DFT results

amorphous Ga-Zn oxide (Ga:Zn = 2:1), O atom (bonded to 2 Ga and 1 Zn; 3.41 Å from the defect) at interstitial H (charge +1; as a hydroxyl; nearest metals Ga at 2.3 Å, Ga at 2.6 Å, Ga at 2.7 Å, Ga at 3.1 Å and Ga at 3.3 Å) by r²SCAN (remark: such values missed their lab check; a learned potential made the glass; includes a lasting rearrangement of the glass) => oxygen-17 quadrupolar coupling C_Q 5.71 MHz, η$_Q$ 0.75
non-crystalline In–Ga–Zn oxide with [In]:[Ga]:[Zn] = 1:3:6, O atom (bonded to 1 Ga and 2 Zn; 3.67 Å from the defect) at an O vacancy holding one H (charge -1; as H on metal; the missing O was bonded to 2 Ga and 2 Zn; nearest metals Zn at 1.8 Å, Zn at 2.2 Å, Ga at 2.7 Å, Ga at 3.1 Å and Ga at 3.4 Å) by HSE06 on r2SCAN geometries (remark: such values missed their lab check; a learned potential made the glass; it may ionize in a larger cell; metals trap two of the electrons, and in HSE06 such forms are almost never as stable as charge +1) => oxygen-17 quadrupolar coupling C_Q 4.63 MHz
In-Ga-O in the amorphous phase (In:Ga at. ratio 2:1), O atom (bonded to 3 In and 1 Ga at 1.93 to 2.49 Å), sample 4, generated by quenching, no defect introduced by r²SCAN (remark: such values missed their lab check; a learned potential made the glass; the sign means little, as η is near 1) => oxygen-17 quadrupolar coupling C_Q 3.83 MHz, η$_Q$ 0.94
In-Zn-O in the amorphous phase (In:Zn at. ratio 1:1), O atom (bonded to 3 In and 1 Zn; 2.71 Å from the defect) at an O vacancy with one H 4.2 Å away (charge +1; as H on metal; the missing O was bonded to 3 In and 1 Zn; the metals nearest to the vacant site are In at 2.0 Å, In at 2.3 Å, In at 2.5 Å, Zn at 2.6 Å and Zn at 2.6 Å) by r²SCAN (remark: such values missed their lab check; a learned potential made the glass) => oxygen-17 quadrupolar coupling C_Q 3.20 MHz, η$_Q$ 0.74
In-Zn-O in the amorphous phase (In:Zn at. ratio 5:1), O atom (bonded to 4 In; 1.77 Å from the defect) at interstitial H (charge -1; as a hydroxyl; nearest metals Zn at 2.5 Å, In at 2.6 Å, In at 2.6 Å, In at 2.7 Å and In at 3.1 Å) by r²SCAN (remark: such values missed their lab check; a learned potential made the glass; it may ionize in a larger cell; metals trap two of the electrons, and in HSE06 such forms are almost never as stable as charge +1; includes a lasting rearrangement of the glass) => oxygen-17 quadrupolar coupling C_Q -2.82 MHz, η$_Q$ 0.45
Ga$_2$O$_3$ in the amorphous phase, O atom (bonded to 3 Ga at 1.85 to 1.90 Å), sample 8, generated by quenching, no defect introduced by r²SCAN (remark: such values missed their lab check; a learned potential made the glass) => oxygen-17 quadrupolar coupling C_Q 6.03 MHz, η$_Q$ 0.26
In$_2$O$_3$ in the amorphous phase, O atom (bonded to 4 In; 3.54 Å from the defect) at an O vacancy (charge +2; the missing O was bonded to 4 In; nearest metals In at 2.1 Å, In at 2.3 Å, In at 2.6 Å, In at 2.7 Å and In at 3.3 Å) by HSE06 on r2SCAN geometries (remark: such values missed their lab check; a learned potential made the glass) => oxygen-17 quadrupolar coupling C_Q -1.44 MHz
In-Zn-O in the amorphous phase (In:Zn at. ratio 1:2), O atom (bonded to 2 In and 2 Zn; 2.48 Å from the defect) at interstitial H (charge -1; as a hydroxyl; nearest metals Zn at 2.2 Å, In at 2.5 Å, Zn at 2.5 Å, Zn at 2.6 Å and Zn at 2.7 Å) by LAK on r2SCAN geometries (remark: such values missed their lab check; a learned potential made the glass; it may ionize in a larger cell; metals trap two of the electrons, and in HSE06 such forms are almost never as stable as charge +1; includes a lasting rearrangement of the glass) => oxygen-17 quadrupolar coupling C_Q 2.87 MHz